First-principles data

We ran DFT (r2SCAN) on rock-salt GaP (No. 225) and found that its density of states N(E) averaged over approximately EF ± 0.2 eV is 0.513 states/eV per atom and its Fermi-surface average of vF is 8.159 10⁵ m/s.
When Li₂AuSi (No. 216) (on the lattice of Li2AuGe) is calculated with r²SCAN+SOC, the density of states N(E) averaged over approximately EF ± 0.2 eV is 0.257 states/eV per atom and the Fermi-surface average of vF is 9.369 10⁵ m/s.